{"formula": "AlO3Y", "sg": "R32", "case": "under uniaxial strain of -2% in the [0001] direction", "xc": "DFT (PBE)", "average electron effective mass [m_0]": 0.51}
{"formula": "orthorhombic Se2Si", "sg": "Ibam", "case": "(001) biaxial strain, ε∥ = +1.5%, ε⊥ = 0", "xc": "r²SCAN+D3(BJ)", "average electron effective mass [m_0]": 0.74}
{"formula": "CdO3Zr", "sg": "R3c", "xc": "DFT (PBEsol)", "average electron effective mass [m_0]": 0.41}
{"formula": "Sr2ZnWO6", "sg": "P21/c", "xc": "optB88-vdW", "remark": "doubtful", "average electron effective mass [m_0]": 1.99}
{"formula": "YGaAl2N4", "sg": "C2/m", "case": "+1% uniaxial strain along [100], other dimensions held", "xc": "LAK", "remark": "doubtful: it relaxed to a cell whose proportions differ from the given one's by over 8%", "average electron effective mass [m_0]": 0.27}
{"formula": "BrClO2Sb2", "case": "2D form", "xc": "DFT-LDA", "average electron effective mass [m_0]": 0.25}
{"formula": "SnO2", "sg": "P42/nmc", "xc": "SCAN", "average electron effective mass [m_0]": 0.18, "expt.": "SnO2 (P42/mnm): electron mass = 0.3 m_e (density-of-states)"}
{"formula": "AlIn5P6", "sg": "Cm", "case": "under uniaxial strain of -1.5% in the [001] direction", "xc": "DFT (PBEsol)", "average electron effective mass [m_0]": 0.08}
{"formula": "baddeleyite-type HfO2", "xc": "DFT (r2SCAN)", "average electron effective mass [m_0]": 1.37}
{"formula": "CdSSeZn", "sg": "Pmm2", "case": "+1.6% biaxial strain parallel to (001)", "xc": "DFT-LDA", "average electron effective mass [m_0]": 0.07}
{"formula": "GeIn2Na2S6", "sg": "Cc", "xc": "revPBE", "average electron effective mass [m_0]": 0.31}
{"formula": "NbO5V", "sg": "Pm", "xc": "DFT (PBE)", "remark": "doubtful", "average electron effective mass [m_0]": 1.00}